Q: What does PET-OMAD-S (machine-learned potential) give for a neutral Ge-on-Pt antisite (site 2 of 5) in Mg3Pt12Ge (P4/mmm) (32-atom cell, from the pure elements)?
A: The E_form is 0.4 eV.

Q: What does MACE-MPA-0 (machine-learned potential) give for a neutral vanadium-on-Fe antisite in AuFe4V (#216) (24-atom cell, μ_i = μ_i(pure element))?
A: The E_form is -0.1 eV.

Task: estimate the PET-OMat-S (machine-learned potential) result for a neutral Pt-on-Sc antisite in ScPt4Al3 (R-3m) (32-atom cell, from the pure elements).
Answer: E_form 2.0 eV

Task: estimate the N12 result for the neutral Hg vacancy (V_Hg) (site 4 of 7) in Hg7Se3Te4 (#8) (42-atom cell, μ_i = μ_i(pure element)) (remark: doubtful: it includes the strain energy of another functional's geometry).
Answer: E_form 1.5 eV

Task: estimate the DFT-HSE06 result for the neutral Fe vacancy (V_Fe) in FeRuTe4 (#10) (24-atom cell, μ_i = μ_i(pure element)) (remark: doubtful: it includes the strain energy of another functional's geometry).
Answer: E_form 1.6 eV

Task: estimate the rev-vdW-DF2 result for the neutral Ge vacancy (V_Ge) (site 2 of 8) in ordered GeS0.375Se0.5Te0.125 (#8) (48-atom cell, μ_i = μ_i(pure element)) (remark: doubtful: it includes the strain energy of another functional's geometry).
Answer: E_form 0.5 eV

Task: estimate the SOGGA result for a neutral Ge-on-Sn antisite (Ge_Sn) (next to 4 Ge) in ordered SnSi2.5Ge2.5C (#1) (28-atom cell, μ_i = μ_i(pure element)) (remark: doubtful: it includes the strain energy of another functional's geometry).
Answer: E_form -0.4 eV

Q: What does HSE06+D3(BJ) give for a neutral Ta self-interstitial (Ta_i) in WNb2TaSe8 (#25) (24-atom cell, μ_i = μ_i(pure element)) (remark: doubtful: it includes the strain energy of another functional's geometry)?
A: The E_form is -1.1 eV.

Q: What does r2SCAN+SOC give for the neutral Pt vacancy (V_Pt) in Al3PtTi2 (#65) (36-atom cell, μ_i = μ_i(pure element))?
A: The E_form is 3.9 eV.

Task: estimate the PET-OMAD-S (machine-learned potential) result for a neutral Cd self-interstitial (Cd_i) in ordered Cd0.2Zn0.8S (#8) (30-atom cell, μ_i = μ_i(pure element)).
Answer: E_form 3.7 eV

Task: estimate the BLYP result for a neutral H interstitial defect (H_i) in Zn3CuAu2Sc3 (#157) (27-atom cell, μ_i = μ_i(pure element)) (remark: doubtful: it includes the strain energy of another functional's geometry).
Answer: E_form 0.1 eV

Q: What does DFT-PBEsol give for the neutral O vacancy (V_O) (site 4 of 4) in ordered KTa0.5Nb0.5O3 (#8) (30-atom cell, μ_i = μ_i(pure element))?
A: The E_form is 5.7 eV.

Q: What does r2SCAN+SOC give for the neutral Te vacancy (V_Te) (next to 2 Nb and 1 Re) in ReNbS2Te2 (#44) (36-atom cell, μ_i = μ_i(pure element)) (remark: doubtful: it includes the strain energy of another functional's geometry)?
A: The E_form is 1.7 eV.

Q: What does r2SCAN+SOC give for a neutral H interstitial defect (H_i) in PtRu6 (#12) (35-atom simulation cell, Ru-rich chemical potentials) (remark: doubtful: it includes the strain energy of another functional's geometry)?
A: The E_form is 0.2 eV.

Q: What does PET-OMat-S (machine-learned potential) give for the neutral Ni vacancy (V_Ni) (site 2 of 4) in Ni8HfMg3 (#8) (36-atom cell, μ_i = μ_i(pure element))?
A: The E_form is 1.5 eV.

Task: estimate the DFT-r2SCAN result for a neutral Ag-on-Sc antisite (Ag_Sc) in GaAgSc2 (#123) (32-atom cell, μ_i = μ_i(pure element)).
Answer: E_form 1.0 eV

Task: estimate the rVV10 result for a neutral Se-on-S antisite (Se_S) (site 1 of 3) in ordered PtS0.75SeTe0.25 (#8) (24-atom cell, μ_i = μ_i(pure element)) (remark: doubtful: it relaxed to a cell whose proportions differ from the given one's by over 8%).
Answer: E_form 0.1 eV

Q: What does r2SCAN+rVV10 give for a neutral Ba self-interstitial (Ba_i) in AgYBaS2Se (#63) (36-atom cell, μ_i = μ_i(pure element)) (remark: doubtful)?
A: The E_form is 1.9 eV.

Task: estimate the r2SCAN+D3(BJ) result for a neutral Te-on-S antisite (Te_S) (site 1 of 2) in Mo3S3SeTe2 (#8) (36-atom cell, μ_i = μ_i(pure element)).
Answer: E_form 1.2 eV

Q: What does DFT-r2SCAN give for the neutral Ti vacancy (V_Ti) (11-fold site) in CoTi6S2 (#157) (27-atom cell, μ_i = μ_i(pure element))?
A: The E_form is 1.9 eV.

Task: estimate the DFT-PBEsol result for the neutral Sn vacancy (V_Sn) in SnRu (#221) (32-atom simulation cell, Sn-rich chemical potentials) (remark: doubtful).
Answer: E_form 1.8 eV

Task: estimate the DFT-r2SCAN result for the neutral Zr vacancy (V_Zr) in Pt3CoZr2Si4 (#115) (40-atom cell, μ_i = μ_i(pure element)) (remark: doubtful: it includes the strain energy of another functional's geometry).
Answer: E_form 3.9 eV

Task: estimate the r2SCAN+rVV10 result for a neutral V-on-Mo antisite in VMoMn4 (F-43m) (24-atom cell, from the pure elements) (remark: doubtful: it includes the strain energy of another functional's geometry).
Answer: E_form -0.1 eV

Task: estimate the DFT-r2SCAN result for a neutral Ti-on-Ta antisite in Ti2TaSn (P42/mmc) (32-atom cell, from the pure elements).
Answer: E_form -0.5 eV